DFT (r2SCAN) predicts that ScPt2Si2 in P4/nmm, #129 has a lattice parameter along the a axis of 3.931 Å and a unit-cell parameter c of 10.46 Å.

WC predicts that a FeF2(110) slab in C2/m, #12 (12.0 Å thick) (remark: not the ground state) has a conduction band minimum below the vacuum level of 4.37 eV.

DFT (LDA) predicts that BaRu2O6 in P-31m (remark: doubtful: it includes the strain energy of another functional's geometry) has an enthalpy of formation of -1.76 eV atom⁻¹.

r²SCAN+SOC predicts that a MgPd8(100) slab in I4/mmm, #139 (4.1 Å thick) has a vacuum work function of 4.46 eV.